First-principles data

DFT-PBEsol run on B19 TiPd in Pmma, (100) surface, 9.1 Å film finished: N(E) within ~0.2 eV of EF = 1.406 states/eV per atom
DFT (LDA) run on Ti2NbZn3 intermetallic in P4/mmm, (110) face, 4.0 Å film finished: N(E) within ~0.2 eV of EF = 1.754 states/eV per atom
DFT-HSE06 run on SrYGa4 intermetallic in I-4m2, (100) face, 6.3 Å film finished: N(E) within ~0.2 eV of EF = 0.561 states/eV per atom
DFT-r2SCAN run on Mg2Pd4Sn3 intermetallic, (001)-oriented slab, about 9 Å thick ({0001} on the underlying hexagonal axes), with Si for the outermost Sn finished: N(E) within ~0.2 eV of EF = 0.390 states/eV per atom